Computed values

| formula | case | theory | remark | nuclear quadrupole coupling constant C_Q of ⁷¹Ga [MHz] |
|---|---|---|---|---|
| a-GaZnO (Ga:Zn = 1:1) | Ga atom (bonded to 5 O at 1.85 to 2.18 Å), quenched, defect-free, sample ID 5 | HSE06 on r²SCAN geometries | such values missed their lab check; a learned potential made the glass | -18.1 |